Calculated properties

Q: What does r2SCAN meta-GGA give for half-Heusler hafnium nickel tin (F-43m)?
A: The shear modulus is 86.5 GPa, the Young's modulus E is 215 GPa, the Poisson's ratio (μ) is 0.24, the density is 10.5 g/cm3, the bulk modulus is 138 GPa and the universal anisotropy is 0.03.
When HfNiSn (F-43m) is measured, the shear modulus is 65.9 GPa (half-Heusler, isotropic polycrystal, printed as c44, RUS), the Young's modulus is 161.1 GPa (half-Heusler, polycrystal, hot-pressed, RUS), the Poisson's ratio is 0.223 (half-Heusler, polycrystal, RUS) and the density is 10.5 g/cm³ (AgAsMg type, powder, X-ray density).

Q: What does r2SCAN meta-GGA give for Sc5Zr3 (Pmn21)?
A: The stiffness coefficient c44 is 36.1 GPa, the stiffness coefficient c55 is 34.3 GPa and the stiffness coefficient c66 is 36.0 GPa.

Q: What does HSE06 hybrid DFT give for V2CuTe2O10 (P-1)?
A: The theoretical band gap is 2.99 eV.

Q: What does r2SCAN meta-GGA give for recoil-free γ-ray resonance absorption by ruthenium-99 in Ru4Ni2La3 (P-1)?
A: The mean IS (vs. metallic Ru) is 0.11 mm/s.

Q: What does r²SCAN+rVV10 give for Tl3K2RbI6 (C2/m)?
A: The theoretical minimum direct band gap with spin-orbit coupling is 2.98 eV.

Q: What does r2SCAN meta-GGA give for CuIrYGe2 (I-4m2)?
A: The ratio of absorption cross-section to particle volume for a small sphere suspended in water at wavelengths of 400 to 700 nm is 19 μm²/μm³ and the ratio of absorption cross-section to particle volume for a small sphere suspended in water at wavelengths of 700 to 1350 nm is 7.1 μm²/μm³.

Q: What does r2SCAN meta-GGA give for AuBa4 (I41/amd)?
A: The net magnetization is 0.022 T and the spin polarization at EF is -17 %.

Q: What does r2SCAN meta-GGA give for Ti5Na4O12 (C2/m)?
A: The K0 is 92 GPa.

Q: What does r²SCAN+rVV10 give for C24H16Au2N8Pt (P-1)?
A: The mean Bader basin volume V_Bader of Pt is 17.9 Å3, the mean Bader basin volume V_Bader of Au is 27.2 Å3, the mean Bader basin volume V_Bader of C is 10.5 Å3, the mean Bader basin volume V_Bader of N is 16.7 Å3 and the mean Bader basin volume V_Bader of H is 5.4 Å3.

Task: estimate the GW (G0W0@r²SCAN) result for yttrium zirconate (Y2Zr2O7) (Fd-3m).
Answer: theoretical band gap 4.94 eV

Task: estimate the HSE06 hybrid DFT result for Sn3Pb2S8 (C2/m).
Answer: theoretical band gap 1.21 eV

Q: What does r2SCAN meta-GGA give for Au4Ag2MgSr (R-3m)?
A: The E_f is -0.38 eV atom⁻¹.

Q: What does r²SCAN+rVV10 give for Rb2CrAs2 (Ibam)?
A: The ρλ product along the least favorable axis is 118 ×10⁻¹⁶ Ω m² and the transport spin polarization is 100 %.

Q: What does r2SCAN meta-GGA give for Hg2Na (P6/mmm)?
A: The K0 is 29 GPa.

Task: estimate the r²SCAN+rVV10 result for ZnBi2S4 (Fd-3m).
Answer: K0 70 GPa

Task: estimate the r2SCAN meta-GGA result for Pd4Ca2SbAs3 (P-4m2).
Answer: ratio of absorption cross-section to particle volume for a small sphere suspended in water at wavelengths of 400 to 700 nm 29 μm²/μm³ and ratio of absorption cross-section to particle volume for a small sphere suspended in water at wavelengths of 700 to 1350 nm 5.4 μm²/μm³

Task: estimate the r2SCAN meta-GGA result for recoil-free γ-ray resonance absorption by iridium-193 in IrAsP (P21/c).
Answer: Ir IS vs. Ir metal 0.09 mm/s

Task: estimate the r2SCAN meta-GGA result for GaZnZr4N2 (P-6m2).
Answer: Im ε_inter at ħω = 3 eV 13 and Im ε_inter at ħω = 5 eV 6.4

Task: estimate the r²SCAN+rVV10 shifted to the HSE06 gap result for C16H14Cl2N2O2 (P-1).
Answer: theoretical onset energy in excess of the band gap Eg 0.10 eV, E_onset (direct absorption, α = 10/μm) 2.76 eV, absorption coefficient at 589 nm from direct transitions 0.00 per μm and ideal solar cell efficiency for a 0.5 μm thick absorber with direct absorption only 6.6 %

Task: estimate the r2SCAN meta-GGA result for YPdSn2 (P4/nmm).
Answer: Fermi-level DOS projected onto Y 4d orbitals (per eV per Y atom) 0.60, Fermi-level DOS projected onto Pd 4d orbitals (per eV per Pd atom) 0.28, Fermi-level DOS projected onto Sn 5s orbitals (per eV per Sn atom) 0.044 and Fermi-level DOS projected onto Sn 5p orbitals (per eV per Sn atom) 0.39

Task: estimate the r2SCAN meta-GGA result for Mg8InGa2 (P-1).
Answer: abs(CQ) for Ga 8.28 MHz and position of the highest-frequency peak in the gallium NQR spectrum 4.19 MHz

Q: What does r²SCAN + spin-orbit coupling give for LiTlPtO4 (Imma)?
A: The hole-band spin splitting is 0.00 meV, the valence-band spin-splitting coefficient α is 0.00 eV Å, the conduction band spin-splitting energy is 0.00 meV and the k-linear conduction-band spin-splitting coefficient is 0.00 eV Å.

Q: What does r2SCAN meta-GGA give for KBOC (K3B6O10Cl) (R3m)?
A: The r2SCAN gap without SOC is 6.11 eV.

Q: What does r2SCAN meta-GGA give for Al10Ru2Pr (Cmcm)?
A: The K0 is 121 GPa.